bare a-HfO₂ surface, surface Hf atom (bonded to 6 O, and to O of the adsorbate; 2.0 Å below the adsorbate-free surface's top heavy atom) beside reacted acetylacetone (enol) (split into C5H7O2 (on Hf) and H (on O)), adsorption density 0.84 nm⁻² | r2SCAN ΔSCF on r2SCAN+rVV10 geometries (remark: its lab check passed, but had no case like this; one small patch, and a learned potential made the glass; its calibration, in a metal, may not carry over; other products may be lower; less sure for a transition metal in a compound) | BE(Hf 4f7/2) relative to E_vac of the surface prior to adsorption (single-line experimental calibration): 21.93 eV
ZrN [Fm3̄m], [100] tensile test under a steady hydrostatic tensile preload of 2 GPa, otherwise free to deform, stress and strain zeroed after preloading | r2SCAN meta-GGA (remark: past the first instability in r2SCAN) | ΔH at tensile strain ε = 10%: 125.3 meV/atom | ΔH at tensile strain ε = 12.5%: 177.3 meV/atom | ΔH at tensile strain ε = 15%: 228.6 meV/atom
Cl diffusion in bulk hcp Ru | GGA-PBEsol (remark: the same calculation in r2SCAN missed its lab check) | sum of migration energy and any defect formation energy: 4.08 eV
NiCp(NO) adsorbed on Si-terminated NiSi2(111) precovered with 5.2 I per nm², surface cell area 1.15 nm² | optB88-vdW//rev-vdW-DF2 (remark: the same calculation in rev-vdW-DF2 missed its lab check on clean surfaces; an adsorbed state may be short-lived; it binds differently on the clean surface) | change in adsorbate binding energy from the clean surface (positive = weakened, negative = strengthened): 0.89 eV
wurtzite AlN [P63mc], Co on Al's site, charge +1, 5 unpaired electrons | r2SCAN meta-GGA | separation between the cobalt atom and each of its 3 nearest nitrogen atoms: 1.90 Å | radial force constant k_r between Co and each of its 3 nearest N neighbours: 8.6 eV/Å² | Co–N distance (4th nearest N atom): 1.90 Å | Co–N stretching force constant for the 4th nearest N atom: 7.3 eV/Å²
ZrB₂ [P6/mmm], substitutional titanium impurity at the zirconium site | PBEsol on r2SCAN geometries (remark: not checked against measurements; may not be converged with the cell's size) | Ti impurity formation energy, referenced to bulk Ti and bulk Zr: 0.30 eV
NbAl3 [I4/mmm], D022 structure, in shear on (010) along [100], other stresses relaxed | r2SCAN meta-GGA | energy increase ΔE relative to the unsheared crystal at 21% shear strain: 285.8 meV/atom | energy increase ΔE relative to the unsheared crystal at 24.5% shear strain: 373.2 meV/atom | energy increase ΔE relative to the unsheared crystal at 26.3% shear strain: 420.2 meV/atom | energy increase ΔE relative to the unsheared crystal at 28% shear strain: 465.0 meV/atom | energy increase ΔE relative to the unsheared crystal at 29.8% shear strain: 511.2 meV/atom | energy increase ΔE relative to the unsheared crystal at 31.5% shear strain: 556.3 meV/atom
bare 4H-SiC(11-20), C atom (in C2H5O; bonded to 3 H and C) of reacted EtOH (split into C2H5O (on Si) and H (on C)), coverage 0.93 per nm² | PBEsol ΔSCF on r2SCAN+rVV10 geometries (remark: other products may be lower) | BE(C 1s) relative to E_vac of the surface prior to adsorption (single-line experimental calibration): 289.86 eV | C 1s CLS relative to the substrate component: 1.76 eV
diamond cubic Si [Fd3̄m], interstitial iron complexed with substitutional indium, M_tot = 4 μ_B at q = +1, M_tot = 3 μ_B at q = 0 | DD-r2SCAN | E(1+/0) - E_VBM: 0.11 eV | E_CBM - E(1+/0): 1.04 eV
β-Si3N4(0001) with 6.0 NH2 and 6.0 NH per nm², etch step (*N)Si(OH)3 + H2O(g) → *NH + Si(OH)4(g) (H2O breaking the last Si-N back bond, with a neighbouring group of the surface as the proton's relay; once the site has reacted with 2 H2O), 1.50 nm² cell | rev-vdW-DF2//r2SCAN+rVV10 (remark: not checked against measurements) | initial-state adsorption energy E_ad (negative for binding): -0.61 eV | ΔE_rxn with reactants and products at infinite separation: -0.04 eV | reaction energy from separated reactants to adsorbed products: -1.10 eV | desorption energy of the gas-phase product: 1.06 eV
alpha-quartz SiO2 [P3221], C on Si's site next to interstitial K, charge 0, spin 1/2, about C1 symmetry, nucleus: K with 7 O at 2.35 to 2.80 Å and 1 C at 3.04 Å, part of the defect, 3.04 Å from the atom with the most spin | HSE06 hybrid DFT | C_Q(³⁹K): -5.88 MHz | asymmetry of the EFG tensor: 0.36 | Voronoi spin population of the atom: 0.003 electrons | s contribution to the site's PAW-sphere spin magnetisation: 0.001 electrons
amorphous oxide of In and Ga in the atomic ratio 2:1, O atom (bonded to 3 In and 1 Ga; 2.53 Å from the defect) at an O vacancy holding one H (charge +1; as H on metal; the missing O was bonded to 4 In; nearest metals In at 2.0 Å, In at 2.3 Å, In at 2.4 Å, In at 2.5 Å and In at 3.3 Å) | r2SCAN meta-GGA (remark: such values missed their lab check; a learned potential made the glass; includes a lasting rearrangement of the glass) | ¹⁷O C_Q: -2.26 MHz | asymmetry η_Q of the quadrupole coupling tensor: 0.45
rutile (TiO₂), substitutional iron impurity at the titanium site | r2SCAN with HSE06 band edges (remark: a further charge may be stable; a charge may not be stable; this method missed its lab check) | max. stable charge state q: 3 e
HfZrO₄ [Pc], substitutional titanium impurity at the hafnium site complexed with a substitutional carbon impurity at the oxygen site, polar orthorhombic phase, Hf and Zr in alternate (001) planes, charge +1, spin 1/2, on the O site with 2 Hf and 1 Zr at a mean 2.11 Å, about C1 symmetry, nucleus: O with 1 C at 1.38 Å, 1 Ti at 1.98 Å and 1 Zr at 2.27 Å, 1.38 Å from the atom with the most spin | DD-PBE0 on HSE06 geometries (remark: this charge is never the stable one) | ¹⁷O isotropic hyperfine coupling constant: -15.5 MHz | ¹⁷O anisotropic HFCC A_aniso (A∥ = A_iso + 2A_aniso): -26.3 MHz | ¹⁷O C_Q: -5.75 MHz | Voronoi spin population of the atom: 0.156 electrons
amorphous multicomponent oxide with In, Ga and Zn cations in a mole ratio of 1:1:4, random O atom, defect-free | LAK with a full core hole on r2SCAN geometries (remark: such values missed their lab check; a learned potential made the glass) | average O K-edge NEXAFS onset energy (3 sites each bonded to 2 In and 2 Zn, 0.25 Mb cross-section criterion, 1 eV broadening, aligned using the experimental ZnO peak): 531.61 eV | mean O K-edge absorption onset over the 3 sites bonded to 1 In, 2 Ga and 1 Zn (cross-section threshold 0.25 Mb, 1 eV broadening, calibrated to the measured ZnO peak): 532.43 eV | mean O K-edge absorption onset over the 6 sites bonded to 1 In, 1 Ga and 1 Zn (cross-section threshold 0.25 Mb, 1 eV broadening, calibrated to the measured ZnO peak): 531.85 eV | mean O K-edge absorption onset over the 4 sites bonded to 1 In, 1 Ga and 2 Zn (cross-section threshold 0.25 Mb, 1 eV broadening, calibrated to the measured ZnO peak): 532.07 eV
the gas-phase silylation HfI4 + SiH2Cl2 → Hf(SiHCl2)I3 + HI | r2SCAN-D4//ωB97X-D3(BJ) (remark: not checked against measurements; the saddle lies below the separated products) | activation enthalpy at 298 K relative to the separated reactants on the singlet surface: 176.4 kJ mol⁻¹
pristine MgO(100), surface Mg atom (bonded to 5 O, and to O of the adsorbate; 0.1 Å above the adsorbate-free surface's top heavy atom; one of 4 alike) beside intact adsorbed Si(OEt)4, adsorption density 0.71 nm⁻² | r2SCAN+rVV10 | smallest bonded Mg–O distance: 2.02 Å | longest Mg-O bond distance: 2.22 Å | surface–adsorbate Mg–O bond length: 2.17 Å
reaction Al(N(CH3)2)Cl2* → AlCl2* + N(CH3)2* on Al/Cu-terminated η2-CuAl(001) (axes b < c < a) | optB88-vdW//rev-vdW-DF2 (remark: the same calculation in rev-vdW-DF2 missed its lab check) | activation energy from the adsorbed reactant: 1.24 eV | transition-state energy referenced to the vapor-phase reactant: -1.50 eV
RuAl [Pm3̄m], adsorbed atomic O on the (110) surface, unreconstructed vicinal (5 4 1̄) surface, steps along [11̄1], 10.9 Å terraces, one O per 10.3 Å of step, O at the step bonded to 1 step-edge Al, 1 step-edge Ru and 1 terrace Ru | GGA-PBEsol | height h above the ideal (unrelaxed) step edge: 1.05 Å | lateral offset from the unrelaxed step edge toward the lower terrace: -0.68 Å | minimum O-Al distance: 1.80 Å
monoclinic ZrO₂ [P2₁/c], substitutional copper impurity at the zirconium site, M_tot = 2 μ_B at q = +1, M_tot = 1 μ_B at q = 0 | HISS (remark: the same atoms are lower as another defect; the host also self-traps holes; such barriers missed their lab check, and real ones can be far lower) | hole capture barrier E_b (classical, CCD, initial charge state q = 0): 0.01 eV | Marcus barrier height for hole trapping at the defect with charge 0: 0.01 eV
reaction Rh(C2H4)2(acac)* → Rh(C2H4)2* + acac* on Rh(111) precovered with 1.3 acac per nm², 1.57 nm² cell, acac: acetylacetonate | harmonic transition-state theory on rev-vdW-DF2 (remark: this method missed its lab check on clean surfaces' barriers; any barrier to entering the layer is left out; may be too fast, as any rise to the separated fragments isn't counted) | log10 of the reactive uptake coefficient at 300 °C, excluding site blocking by the layer: 0.0
zinc-blende InP, migration of the zirconium interstitial, path: the lowest for long-range travel, charge +4 | r2SCAN meta-GGA (remark: this method missed its lab check) | migration barrier at a hydrostatic volumetric strain of -1.5%: 2.407 eV | migration barrier at a hydrostatic volumetric strain of +1.5%: 2.381 eV | lowest migration barrier over all orientations under -2% biaxial strain in the (001) plane: 2.380 eV | lowest migration barrier over all orientations under +2% biaxial strain in the (001) plane: 2.349 eV | migration energy at -1% strain under uniaxial stress along [110], most favorable orientation: 2.366 eV | migration energy at +1% strain under uniaxial stress along [110], most favorable orientation: 2.362 eV
V₂N [P3̄1m], substitutional tin impurity at the nitrogen site, most favorable crystallographically distinct site | PBEsol on r2SCAN geometries (remark: not checked against measurements) | solution energy of Sn relative to bulk Sn and N₂: 9.37 eV
Ta [Im-3m], B migration by the interstitial mechanism | r2SCAN+rVV10 + harmonic transition-state theory on rescaled r2SCAN geometries and vibrations (remark: the same calculation in r2SCAN missed its lab check on diffusivities) | log₁₀[D(100 °C)/(m² s⁻¹)]: -20.2 | log₁₀[D(400 °C)/(m² s⁻¹)]: -14.1 | log₁₀[D(800 °C)/(m² s⁻¹)]: -11.3 | Arrhenius activation energy E_a of diffusion at 400 °C: 1.01 eV | log10 D_0 (D_0 in m²/s, T = 400 °C): -6.5
clean (001)-oriented C54 TiSi₂ surface, C atom (in C4H10N; bonded to 3 H and C, and to Ti of the surface) of reacted Ta(NtBu)(NEt2)3 (split into C12H29N3Ta (on Si and Ti) and C4H10N (on Si and Ti)), adsorption density 0.64 nm⁻² | r2SCAN ΔSCF on r2SCAN+rVV10 geometries (remark: not checked against measurements; the thin slab distorts; the surface is metastable, as it has a lower form; other products may be lower) | core-level C 1s binding-energy shift (relative to C bonded to 3 H and C in gaseous Ta(NtBu)(NEt2)3, a mean over 6 such atoms, after adding the adsorbate-free surface's work function): -0.99 eV | initial-state part of the C 1s shift (relative to C bonded to 3 H and C in gaseous Ta(NtBu)(NEt2)3, a mean over 6 such atoms, after adding the adsorbate-free surface's work function): 1.26 eV | final-state (screening) part of the C 1s shift (relative to C bonded to 3 H and C in gaseous Ta(NtBu)(NEt2)3, a mean over 6 such atoms, after adding the adsorbate-free surface's work function): -2.25 eV
amorphous Ga-Zn oxide (Ga:Zn = 1:5), mean spectrum of 8 random O atoms, defect-free, quenched sample 1, 1 eV broadening, energy scale calibrated to ZnO's measured peak | r2SCAN with half a core hole (remark: not checked against measurements; a learned potential made the glass) | cross section at the 1st of 2 maxima in the O K-edge NEXAFS spectrum: 1.10 Mb | O K-edge XAS peak cross-section (peak 2 of 2): 1.22 Mb
wurtzite GaN [P6₃mc], nitrogen-on-gallium antisite, net charge -2, spin quantum number 1, approx. C1 local symmetry | r2SCAN on HSE06 geometries (remark: the state is in doubt; the ground state is unsure) | total gallium spin population: 0.18 electrons | total nitrogen spin population: 1.82 electrons
Mo(C₆H₆) adsorbed on Mo(110) already carrying 11.4 O adatoms per square nanometre, surface cell area 1.75 nm² | optB88-vdW//rev-vdW-DF2 (remark: the same calculation in rev-vdW-DF2 missed its lab check on clean surfaces; the layer rearranges into a higher form than its reference, and a lower one may exist; an adsorbate's ring lies on the surface, and has nearly left its metal; the layer has a lower arrangement that the search missed; the clean surface was searched harder than the layer; the clean surface's cell may differ in width; it binds differently on the clean surface) | change in adsorbate binding energy from the clean surface (positive = weakened, negative = strengthened): 0.90 eV
amorphous multicomponent oxide with In, Ga and Zn cations in a mole ratio of 2:3:1, O atom (neighbours Ga at 1.92 Å (which has 3 O), Zn at 1.93 Å (4 O), In at 2.17 Å (6 O), In at 2.50 Å (4 O); 2.44 Å from the defect) at an O vacancy holding one H (charge -1; as H on metal; the missing O was bonded to 2 In and 2 Ga; nearest metals In at 1.6 Å, In at 2.1 Å, Ga at 2.2 Å, Ga at 2.3 Å and Zn at 3.4 Å) | HSE06 on r2SCAN geometries (remark: such values missed their lab check; a learned potential made the glass; metals trap two of the electrons, and in HSE06 such forms are almost never as stable as charge +1) | ¹⁷O C_Q: -2.68 MHz | asymmetry η_Q of the quadrupole coupling tensor: 0.89
non-crystalline Ga₂O₃, metal atom (of those within 4 Å) whose 1s level changes most at an O vacancy (charge +2) | r2SCAN ΔSCF (remark: not checked against measurements; a learned potential made the glass; without the cell's charged background, about 0.2 eV higher per unit of positive charge; some sites aren't minima in HSE06; some sites include a lasting rearrangement of the glass) | mean Ga 2p core-level binding-energy shift over 39 Ga sites (relative to the Ga mean in the defect-free film): 0.45 eV | lowest Ga 2p binding energy shift among 39 Ga sites with respect to the Ga average in the defect-free film: -0.83 eV | XPS binding-energy shift of Ga 2p from the gallium average in the defect-free film (highest value among 39 sites where the probed atom is Ga): 1.25 eV | average Ga 2p binding energy shift of the 24 Ga atoms coordinated by 4 O, with respect to the Ga average in the defect-free film: 0.56 eV | average Ga 2p binding energy shift of the 14 Ga atoms coordinated by 5 O, with respect to the Ga average in the defect-free film: 0.35 eV
cubic ZnS, migration of the silicon interstitial, path: the lowest for long-range travel, charge 0 | GGA-PBEsol (remark: a rival form or path lies close; a doubtful electronic state; not checked against measurements) | volume of migration, defined as +∂E_m/∂p: -1.8 Å3 | rate of change of the diffusion barrier with equibiaxial tensile strain in the (001) plane, lowest value over orientations: -3 meV/% | rate of change of the diffusion barrier with equibiaxial tensile strain in the (001) plane, highest value over orientations: 28 meV/% | lowest (signed) strain coefficient of the migration energy among orientations, under uniaxial tension along [110]: -32 meV/% | upper limit over orientations of the slope of hopping barrier versus tensile strain, uniaxial loading along [110]: 60 meV/%
amorphous InGaZnO₄ with one O atom replaced by F, average over sites | DD-PBE0 (remark: a learned potential made the glass; not checked against measurements; some of the neutral vacancies are shallow in r2SCAN, and may ionise in a larger cell) | Fermi level, counted upwards from the conduction band minimum, at which the ion takes two electrons and parts into a neutral O vacancy and a distant ion (charge +1): 0.18 eV